First-principles data

single-layer MoS₂ after substitution of 2.9 S/nm² by Cl, removal of one surface atom as SCl2(g), 1.40 nm² slab cell by RPBE//r²SCAN+rVV10 (remark: not checked against measurements; an upper bound) → removal energy (at the easiest site found, with any ligands taken from the surface) 3.98 eV